{"formula": "amorphous ternary oxide containing indium and zinc in a mole ratio of 2 to 1", "case": "In atom (bonded to 5 O at 2.07 to 2.30 Å), defect-free, melt-quenched sample 4", "xc": "r2SCAN meta-GGA", "remark": "such values missed their lab check, which had only other elements; a learned potential made the glass", "C_Q (e²qQ/h) of ¹¹⁵In [MHz]": 102, "ηQ": 0.43}
{"formula": "amorphous In-Ga oxide (In:Ga = 1:2)", "case": "In atom (bonded to 5 O; 3.99 Å from the defect) at an O vacancy (charge 0; the missing O was bonded to 2 In and 1 Ga; nearest metals Ga at 1.5 Å, In at 1.8 Å, In at 2.3 Å, Ga at 3.4 Å and Ga at 3.4 Å)", "xc": "HSE06 on r²SCAN geometries", "remark": "such values missed their lab check, which had only other elements; a learned potential made the glass", "C_Q (e²qQ/h) of ¹¹⁵In [MHz]": 170}
{"formula": "In2O3 in the amorphous phase", "case": "In atom (bonded to 5 O; to 6 O without the defect; 2.13 Å from the defect) at an O vacancy (charge +2; the missing O was bonded to 3 In; nearest metals In at 2.1 Å, In at 2.2 Å, In at 2.5 Å, In at 3.4 Å and In at 3.8 Å)", "xc": "HSE06 on r²SCAN geometries", "remark": "such values missed their lab check, which had only other elements; a learned potential made the glass", "C_Q (e²qQ/h) of ¹¹⁵In [MHz]": 200}
{"formula": "amorphous In-Ga-Zn oxide (In:Ga:Zn = 3:2:1)", "case": "In atom (with a share of the trapped electrons; neighbours O at 2.21, 2.29, 2.35, 2.39 and 2.44 Å; nearest metal In at 3.02 Å; 3.25 Å from the defect) at an O vacancy holding one H (charge -1; as H on metal; the missing O was bonded to 2 In, 1 Ga and 1 Zn; nearest metals Zn at 1.8 Å, Ga at 2.0 Å, In at 2.2 Å, In at 2.6 Å and In at 3.3 Å)", "xc": "r2SCAN meta-GGA", "remark": "such values missed their lab check, which had only other elements; a learned potential made the glass; it may ionize in a larger cell; metals trap two of the electrons, and in HSE06 such forms are almost never as stable as charge +1; includes a lasting rearrangement of the glass", "C_Q (e²qQ/h) of ¹¹⁵In [MHz]": -239, "ηQ": 0.81}
{"formula": "amorphous phase of In-Ga-Zn-O with 4:1:1 cation stoichiometry", "case": "In atom (bonded to 5 O at 2.07 to 2.25 Å), defect-free, melt-quenched sample 6", "xc": "r2SCAN meta-GGA", "remark": "such values missed their lab check, which had only other elements; a learned potential made the glass", "C_Q (e²qQ/h) of ¹¹⁵In [MHz]": 332, "ηQ": 0.21}
{"formula": "amorphous phase of In-Ga-Zn-O with 10:1:1 cation stoichiometry", "case": "In atom (bonded to 5 O; 3.75 Å from the defect) at interstitial H (charge -1; as a hydroxyl; nearest metals In at 2.7 Å, In at 2.8 Å, Zn at 2.9 Å, In at 3.2 Å and In at 3.3 Å)", "xc": "r2SCAN meta-GGA", "remark": "such values missed their lab check, which had only other elements; a learned potential made the glass; it may ionize in a larger cell; metals trap two of the electrons, and in HSE06 such forms are almost never as stable as charge +1", "C_Q (e²qQ/h) of ¹¹⁵In [MHz]": -196, "ηQ": 0.43}
{"formula": "amorphous In-Ga oxide (In:Ga = 2:1)", "case": "In atom (with a share of the trapped electrons; neighbours O at 2.13, 2.19 and 2.40 Å; nearest metal In at 3.12 Å; 4.07 Å from the defect) at an O vacancy holding one H (charge -1; as H on metal; the missing O was bonded to 4 In; nearest metals In at 2.0 Å, In at 2.2 Å, In at 2.4 Å, In at 2.6 Å and Ga at 3.4 Å)", "xc": "HSE06 on r²SCAN geometries", "remark": "such values missed their lab check, which had only other elements; a learned potential made the glass; it may ionize in a larger cell; metals trap two of the electrons, and in HSE06 such forms are almost never as stable as charge +1; includes a lasting rearrangement of the glass", "C_Q (e²qQ/h) of ¹¹⁵In [MHz]": 272, "ηQ": 0.75}
{"formula": "amorphous In-Ga oxide (In:Ga = 1:5)", "case": "In atom (neighbours O at 2.08, 2.10, 2.18 and 2.20 Å; H at 1.76 Å; nearest metal Ga at 2.98 Å; 1.76 Å from the defect) at interstitial H (charge -1; as H on metal; nearest metals In at 1.8 Å, Ga at 2.5 Å, Ga at 2.7 Å, Ga at 2.9 Å and Ga at 3.0 Å)", "xc": "r2SCAN meta-GGA", "remark": "such values missed their lab check, which had only other elements; a learned potential made the glass; usually not the lowest form at this charge; the sign means little, as η is near 1", "C_Q (e²qQ/h) of ¹¹⁵In [MHz]": 411, "ηQ": 0.96}
{"formula": "amorphous ternary oxide containing indium and zinc in a mole ratio of 5 to 1", "case": "In atom (bonded to 5 O; 2.81 Å from the defect) at an O vacancy with one H 3.7 Å away (charge -1; as H on metal; the missing O was bonded to 3 In; the metals nearest to the vacant site are In at 1.9 Å, In at 2.0 Å, In at 2.4 Å, In at 2.7 Å and Zn at 4.0 Å)", "xc": "HSE06 on r²SCAN geometries", "remark": "such values missed their lab check, which had only other elements; a learned potential made the glass; the structure isn't a minimum in HSE06; it may ionize in a larger cell; metals trap two of the electrons, and in HSE06 such forms are almost never as stable as charge +1", "C_Q (e²qQ/h) of ¹¹⁵In [MHz]": 252}
{"formula": "melt-quenched amorphous InGaZnO4 (quench rate 3 K/ps)", "case": "In atom (bonded to 5 O; to 4 O without the defect; 3.52 Å from the defect) at an O vacancy holding one H (charge -1; as H on metal; the missing O was bonded to 3 Ga; nearest metals Ga at 1.7 Å, Ga at 2.0 Å, Ga at 2.2 Å, Ga at 3.0 Å and Zn at 3.3 Å)", "xc": "LAK on r²SCAN geometries", "remark": "such values missed their lab check, which had only other elements; a learned potential made the glass; metals trap two of the electrons, and in HSE06 such forms are almost never as stable as charge +1", "C_Q (e²qQ/h) of ¹¹⁵In [MHz]": -150}
{"formula": "amorphous ternary oxide containing indium and gallium in a mole ratio of 3 to 1", "case": "In atom (bonded to 6 O; 3.96 Å from the defect) at an O vacancy holding one H (charge +1; as H on metal; the missing O was bonded to 3 In and 1 Ga; nearest metals In at 2.1 Å, Ga at 2.2 Å, In at 2.2 Å, In at 2.5 Å and In at 3.4 Å)", "xc": "HSE06 on r²SCAN geometries", "remark": "such values missed their lab check, which had only other elements; a learned potential made the glass", "C_Q (e²qQ/h) of ¹¹⁵In [MHz]": -260}
{"formula": "amorphous ternary oxide containing indium and zinc in a mole ratio of 1 to 1", "case": "In atom (with a share of the trapped electrons; neighbours O at 2.10, 2.13 and 2.24 Å; nearest metal In at 3.11 Å; 2.22 Å from the defect) at interstitial H (charge -1; as a hydroxyl; nearest metals In at 2.2 Å, Zn at 2.3 Å, Zn at 2.3 Å, Zn at 2.5 Å and Zn at 2.8 Å)", "xc": "HSE06 on r²SCAN geometries", "remark": "such values missed their lab check, which had only other elements; a learned potential made the glass; it may ionize in a larger cell; metals trap two of the electrons, and in HSE06 such forms are almost never as stable as charge +1", "C_Q (e²qQ/h) of ¹¹⁵In [MHz]": -286, "ηQ": 0.77}